| Formula | System | Theory | Remark | O K-edge onset energy (σ = 0.25 Mb) [eV] | Intensity-weighted mean energy of the O K-edge absorption (528–548 eV) [eV] | O K-edge XAS peak position (1st of 4 peaks) [eV] | O K-edge photoabsorption peak location (no. 2 of 4) [eV] | O K-edge photoabsorption peak location (no. 3 of 4) [eV] | E_peak (O K-edge XAS, peak 4 of 4) [eV] |
|---|---|---|---|---|---|---|---|---|---|
| amorphous In-Ga-Zn oxide (In:Ga:Zn = 3:2:1) | O atom (neighbours Ga at 1.89 Å (which has 4 O), Zn at 1.93 Å (4 O), In at 2.09 Å (6 O)), defect-free, quenched sample 5, 1 eV broadening, energy scale calibrated to ZnO's measured peak | r²SCAN with half a core hole | such values missed their lab check; a learned potential made the glass | 531.64 | 538.96 | 535.1 | 537.3 | 538.9 | 541.1 |